First-principles data

crystal  symmetry  system  method  calculated min. direct gap [eV]
(001)-oriented monoclinic K$_2$TeSe$_3$ surface  P2$_1$/c  6.3 Å film  PBEsol  1.897